- As₂MnZn₂ (space group P3̄m1, no. 164): r²SCAN net spin moment 0.0 μB per atom
- WOBr3 (space group C2/m): r2SCAN+U+rVV10 net spin moment 0.0 μB per atom
- CoCs₂O₃ (space group C2/m, no. 12): r²SCAN net spin moment 0.0 μB per atom
- La₃Pb₅ (space group Cmcm, no. 63): r²SCAN net spin moment 0.0 μB per atom